Computed values

compound, symmetry, case, method, remark, result
cubic ruthenium ditelluride, -, -, r²SCAN+SOC, "The undoped crystal's own electrons and holes change the coefficient by 10 μV/K or more up to 10¹⁸ per cm³ at 300 K, up to 10²⁰ at 600 K and up to 10²¹ at 900 K, and the second set's often at heavier doping and lower temperature too. Those values, of which some even have their sign reversed, hang on the gap, and on giving electrons and holes the same relaxation time. r2SCAN usually makes a gap too narrow. HSE06 gives these bands a gap of 0.72 eV", Seebeck coefficient S of the undoped material at 300 K -297 uV/K; Seebeck coefficient S of the undoped material at 600 K -157 uV/K; Seebeck coefficient S of the undoped material at 900 K -119 uV/K
BaSi2, P4332, -, r2SCAN, "may be too low, without LO-TO splitting", phonon cutoff frequency 358 cm^-1
CaBe2P2, P-3m1, -, r²SCAN+SOC, "The undoped crystal's own electrons and holes change the coefficient by 10 μV/K or more up to 10¹⁸ per cm³ at 900 K, and the second set's often at heavier doping and lower temperature too. Those values hang on the gap, and on giving electrons and holes the same relaxation time. r2SCAN usually makes a gap too narrow. HSE06 gives these bands a gap of 1.36 eV", thermopower of the undoped material at 600 K assuming DOS-proportional scattering 667 uV/K; thermopower of the undoped material at 900 K assuming DOS-proportional scattering 418 uV/K
MnMoTeO₆, "P2₁2₁2, No. 18", -, r²SCAN+U+rVV10 and HSE06, -, maximum longitudinal piezoelectric stress coefficient 0.23 C m⁻²; maximum longitudinal piezoelectric strain coefficient 4.8 pC/N; highest shear-mode piezoelectric charge coefficient 15.2 pC/N; unsigned hydrostatic piezo coefficient dh 0.0 pC/N; largest longitudinal piezoelectric voltage constant 33.7 mV m/N; maximum thickness-mode electromechanical coupling coefficient k_t² 0.4 %
CuGaSiSe₄, "I4̄, No. 82", T = 600 K, r2SCAN, -, 100 × F_cubic/F_harmonic at classical thermal displacements 26; percentage contribution of four-phonon processes to the scattering of heat-carrying phonons 18; coherences' conductivity κC as a percentage of total lattice thermal conductivity 4
Li2CuW2O8, P-1, at 300 K, r2SCAN, -, lattice contribution to the thermal conductivity parallel to a 5.3 W m-1 K-1; lattice contribution to the b-axis thermal conductivity 5.3 W m-1 K-1; lattice part of the thermal conductivity along c 4.5 W m-1 K-1
Bi₂O₂(SO₄), "C2/c, No. 15", T = 300 K, r2SCAN, -, lattice contribution to the thermal conductivity parallel to a 0.95 W m-1 K-1; lattice contribution to the b-axis thermal conductivity 1.2 W m-1 K-1; lattice part of the thermal conductivity along c 1.7 W m-1 K-1
Zr₆CuTe₂, "P6̄2m, No. 189", -, r2SCAN, -, phonon energy at which the cumulative resistivity at 77 K reaches 50% of its total 16 meV
SbBO₃, "Cc, No. 9", -, r²SCAN+rVV10, -, Sb-projected ⟨ωph⟩ 155 cm^-1; B-projected ⟨ωph⟩ 879 cm^-1; O-projected ⟨ωph⟩ 470 cm^-1
rock-salt BaS, Fm-3m, holes, r²SCAN+SOC, -, (S²σ/τ)_max at T = 300 K 39 ×10¹⁰ W/(m K² s); (S²σ/τ)_max at T = 600 K 98 ×10¹⁰ W/(m K² s); (S²σ/τ)_max at T = 900 K 140 ×10¹⁰ W/(m K² s)
titanium dibromide (TiBr₂), "P3̄m1, No. 164", -, r²SCAN+U+rVV10 and HSE06, -, ε_inf 3.79; ionic contribution to the dielectric constant 1.12; n 1.95; Δn 0.221; electronic zero-frequency reflectivity R(0) 0.103; electronic polarizability volume 9.38 Å³ per formula unit
aurivilliusite (Hg₂OI), -, T = 300 K, r²SCAN+rVV10, -, lattice contribution to the thermal conductivity parallel to a 1.0 W m-1 K-1; lattice contribution to the b-axis thermal conductivity 0.82 W m-1 K-1; lattice part of the thermal conductivity along c 0.41 W m-1 K-1